## C11H8N3NiS4 (space group P-1)
r2SCAN+rVV10 results
nearest neighbours (N–H): 1.03 Å
nearest neighbours (C–H): 1.08 Å
nearest neighbours (C–N): 1.16 Å
nearest neighbours (C–C): 1.37 Å
nearest neighbours (C–S): 1.69 Å
nearest neighbours (Ni–S): 2.13 Å

## Ti5Al2C3 MAX phase
r2SCAN results
interband ε2 (3 eV): 16
interband ε2 (5 eV): 11

## C18H14Cl2N2Pd (space group C2/c)
r2SCAN+rVV10 results
quadrupole coupling size (Cl): 36.6 MHz
highest NQR line (Cl): 18.4 MHz

## La3Pd5Si (space group Imma)
r2SCAN results
interband ε2 (3 eV): 12
interband ε2 (5 eV): 8.6

## C6H4N6O8Pb3 (space group C2/c)
r2SCAN+rVV10 results
distance to the next valence band: 0.00 eV

## AgCdInF6 (space group P4_2nm)
r2SCAN results
electrons per atom (filled shells, In 5p): 0.5
band centre from the valence band top (filled shells, In 5p): -4.89 eV
electrons per atom (filled shells, F 2p): 5.7
band centre from the valence band top (filled shells, F 2p): -4.09 eV

## LiSr2B5O10 (space group P21/m)
r2SCAN results
r2SCAN gap without the coupling: 5.85 eV

## Ti5NbRu6 (space group Immm), 99Ru Mössbauer parameters
r2SCAN results
mean isomer shift against Ru metal: 0.03 mm/s